According to PET-OMat-S (machine-learned potential), L12 CrPt$_3$ ((001) in-plane biaxial strain of +1.5%) (remark: without LO-TO splitting) has a highest zone-center phonon of 197 cm-1.
According to r²SCAN, Ba$_2$In$_4$O$_9$Sr [#155] has a highest zone-centre vibration of the computed cell of 653.5 cm⁻¹.
According to r²SCAN, CClO$_2$Pb [#12] ((010) in-plane biaxial strain of -2%) has a lowest optical phonon at the zone centre (negative if imaginary) of 36.21 cm⁻¹, a mean electronic relative permittivity of 4.320 and a long-wavelength refractive index (mean over directions) of 2.079.
According to PBEsol, As$_7$Ga$_5$In$_2$ [#119] has a lowest optical phonon at the zone centre (negative if imaginary) of 39.84 cm⁻¹, a mean lattice thermal conductivity at 300 K of 15.49 W/(m K), a lattice thermal conductivity across the c axis at 300 K of 18.13 W/(m K) and a mean lattice thermal conductivity at 300 K with a single isotope of each element of 15.60 W/(m K).